rutile (TiO2), Li_Ti defect, 1 out of 16 by DFT (PBEsol) => ΔE_sub 9.3 eV
(100)-oriented CaMgIn surface (P4/nmm, no. 129), 13.4 Å thick film by WC => workfunction 2.7 eV
CsMo3S3 (P63/m, no. 176) by DFT (PBEsol) => a 9.234 Å, c 4.406 Å [experimental value: a = 9.269 Å]
ScAl5N6 (P3m1, no. 156), Ge_Al defect (site 1 of 5), 1 out of 20 by DFT (PBEsol) (remark: doubtful: the moment doesn't fit the electron count, so bands are partly filled on this k-mesh) => calculated largest energy gap near the Fermi level 2.465 eV, calculated energy of the lowest unoccupied state relative to the highest occupied state 0.000 eV
Y3PdCu2 (P4/mmm, no. 123) by r2SCAN+rVV10 => formation energy per atom -0.5 eV/atom
LaRhAl11 (P-1, no. 2), neutral V_Al defect (next to 12 Al, 1 La and 1 Rh), 26-site supercell, all Δμ = 0 relative to the elemental phases by DFT (PBEsol) => formation energy E_f 0.9 eV
LaYMn2Al6 (Fm-3m, no. 225) by DFT (PBEsol) => compression modulus 93 GPa
ZrCoCu4 (F-43m, no. 216), neutral V_Co defect, supercell of 24 atoms by DFT (PBEsol) (remark: doubtful) => net magnetic moment of the simulation cell (spin only) 1.385 μB
(100)-oriented BaAlSiF surface (P4/nmm, no. 129), 12.6 Å thick film by DFT (r2SCAN) => average distance from each atom to its closest neighbor 2.535 Å, z_max − z_min of the slab's atomic positions 10.82 Å, shortest nearest-neighbor distance 2.430 Å
RbBa2TaO5 (Immm), (100) surface, 8.1 Å film by DFT (r2SCAN) => E_vac − E_CBM 0.7 eV
FeAlGe (I4mm, no. 107), neutral Al_Fe defect, supercell of 27 atoms by PBEsol+DMFT => largest persistent d-electron local moment in the paramagnet 0.722 μB, largest unscreened (instantaneous) d-shell local moment 1.779 μB
MgBi2F12 (P-1, no. 2), Cl_F defect (site 4 of 6), 1 out of 24 by r2SCAN+D3(BJ) => ΔE_sub 2.4 eV